Compound & System & Method & Remark & Piezoelectric constant d31 [pm/V] & Piezoelectric constant d15 [pm/V] \\
\hline
wurtzite Al$_{0.67}$Sc$_{0.33}$N alloyed with Ca and Ti at 8.33% and 8.33% of the cation sites, respectively & zero external stress, random alloy modelled by one Al$_{24}$Sc$_{16}$Ti$_{4}$Ca$_{4}$N$_{48}$ SQS, no domain walls & PBEsol & the same calculation in r2SCAN+rVV10 missed its lab check; uncertain, as one strain is very soft & -26.3 & -2.1 \\